{"formula": "Cl adatom on Ir(110)", "xc": "transition-state theory on RPBE with PBEsol's prefactor", "remark": "the same calculation in r2SCAN+rVV10 missed its lab check on barriers", "rate constant k_hop(25 °C) per path, easiest direction [s⁻¹]": 4e+09, "rate constant k_hop(100 °C) per path, easiest direction [s⁻¹]": 1.9e+10, "rate constant k_hop(250 °C) per path, easiest direction [s⁻¹]": 1.1e+11, "rate constant k_hop(400 °C) per path, easiest direction [s⁻¹]": 3.1e+11}
{"formula": "MgO (magnesium oxide)", "sg": "Fm-3m, cubic", "case": "C substitutional on O, N↑ − N↓ equivalent to 1 μB at q = +5 and 0 μB at q = +4", "xc": "DD-r²SCAN", "remark": "it has rearranged away from the named sites; one charge is never the lowest (negative U); an unsure charge correction; such values missed their lab check", "photoluminescence linewidth at 0 K for recombination of a conduction-band electron with the defect in charge state +5 [eV]": 0.89}
{"formula": "α-Al2O3", "sg": "R-3c, rhombohedral", "case": "Na substitutional on Al, charge -1, spin 1/2, about C1 symmetry, nucleus: O with 3 Al at 1.87 to 1.96 Å and 1 Na at 2.10 Å, with the most spin", "xc": "HSE", "principal component of A(¹⁷O) with the smallest absolute value [MHz]": 53.7, "¹⁷O principal hyperfine coupling constant (middle by magnitude) [MHz]": 54.2, "largest-magnitude principal value of the ¹⁷O hyperfine tensor [MHz]": -259, "core contribution to the ¹⁷O Fermi contact term [MHz]": 87.5}
{"formula": "gaseous Zr(OMe)4(PH3)", "case": "name: tetramethoxo(phosphine)zirconium", "xc": "ωB97M-V//ωB97X-D3(BJ)", "remark": "the ion is at best metastable", "zirconium 4d content of the orbital containing the added electron in the relaxed negative ion [%]": 35, "hydrogen 1s content of the orbital containing the added electron in the relaxed negative ion [%]": 22, "phosphorus 3p content of the orbital containing the added electron in the relaxed negative ion [%]": 16, "zirconium 5s content of the orbital containing the added electron in the relaxed negative ion [%]": 6, "oxygen 2p content of the orbital containing the added electron in the relaxed negative ion [%]": 5, "proportion of the added electron's orbital lying outside the occupied shells of the free atoms at the optimized anion geometry [%]": 14}
{"formula": "bilayer of GaSe-type Ga2SeTe (Te-Ga-Ga-Se from the bottom) on ZrSe2 in AbC BaaB stacking", "case": "site order bottom to top, uppercase = anion, coherently strained layers", "xc": "HSE06-D3(BJ) on r²SCAN+rVV10 geometries", "remark": "not checked against measurements", "ΔV (top vacuum − bottom vacuum) [mV]": -332.2}
{"formula": "Mg3CdTe4 (magnesium cadmium telluride)", "sg": "P-43m, cubic", "case": "As substitutional on Mg, atomically ordered alloy", "xc": "DD-RSH-CAM", "emission FWHM at 300 K for hole capture in charge state 0 [eV]": 0.52}
{"formula": "a-InZnO (In:Zn = 1:3)", "case": "O atom (bonded to 1 In and 3 Zn at 1.96 to 2.41 Å), quenched, defect-free, sample ID 6", "xc": "r²SCAN with semicore states", "remark": "such values missed their lab check; a learned potential made the glass", "¹⁷O quadrupole coupling C_Q (eQV_zz/h) [MHz]": -3.82}
{"formula": "amorphous In-Zn oxide (In:Zn = 1:5)", "case": "Zn atom (bonded to 4 O at 1.91 to 2.03 Å) (the 2nd highest in coupling of 3 such), defect-free, quenched sample 4", "xc": "r²SCAN with semicore states", "remark": "such values missed their lab check; a learned potential made the glass", "zinc-67 quadrupolar coupling C_Q [MHz]": -18.4}
{"formula": "Nb_i in amorphous TaC", "case": "largest interstitial voids as initial sites, relaxed, arithmetic mean over sites", "xc": "PBEsol on r²SCAN geometries", "remark": "the same calculation in r2SCAN missed its lab check; a learned potential made the glass; an estimate, as the glass settled further at some sites; the glass settled further at some sites; other atoms move most in some hops; single hops understate the barrier to diffusion", "saddle-point energy of the lowest-barrier hop relative to bulk Nb [eV]": 0.46}
{"formula": "bixbyite Y2O3", "case": "pair made of a Si substitutional on Y and a Hf substitutional on Y, net charge 0, at the Y lattice position having 6 O atoms 2.25 to 2.33 Å away", "xc": "r²SCAN", "q_Bader(O) for one atom 3.4 Å from the defect center [e]": -1.43, "q_Bader(O) for one atom 3.8 Å from the defect center [e]": -1.44, "q_Bader(Y) for one atom 4.0 Å from the defect center [e]": 2.21, "q_Bader(Y) for one atom 4.4 Å from the defect center [e]": 2.15, "q_Bader(O) for one atom 4.4 Å from the defect center [e]": -1.45, "q_Bader(Y) for one atom 4.5 Å from the defect center [e]": 2.16}
{"formula": "low-density a-InGaZnO4 (ρ = 4.75 g/cm³)", "case": "O atom (bonded to 2 In, 1 Ga and 1 Zn; 3.38 Å from the defect) at an O vacancy (charge +2; the missing O was bonded to 1 In and 3 Zn; nearest metals Zn at 2.0 Å, Zn at 2.5 Å, In at 2.5 Å, Zn at 2.9 Å and Zn at 3.2 Å)", "xc": "r²SCAN", "remark": "such values missed their lab check; a learned potential made the glass", "¹⁷O quadrupole coupling C_Q (eQV_zz/h) [MHz]": 3.42, "EFG asymmetry parameter η": 0.24}
{"formula": "CH3CH2CH2* → CH3CHCH2* + H* on θ-CuAl2(101) (Al/Cu-terminated)", "xc": "rev-vdW-DF2", "C-H bond length in the transition state (breaking bond) [angstrom]": 1.72, "TS imaginary mode frequency with a frozen slab (absolute value) [cm^-1]": 594, "net QTAIM charge on the adsorbate in the transition state [e]": -0.74, "zero-point energy correction to the forward activation energy [eV]": -0.16}